{"compound": "Ba2ZnO2Br2", "space_group": "C2/m, No. 12", "method": "r2SCAN", "average Ba-site bond length (3 nearest neighbors) [angstrom]": 2.606}